HSE06 predicts that interstitial Li (Li_i) diffusion in zinc-blende GaAs (singly positive) has a migration barrier for 3D diffusion of 0.52 eV. HSE06 predicts that GaGePo [R-3m, No. 166] has a computed E_g (1L) of 1.15 eV.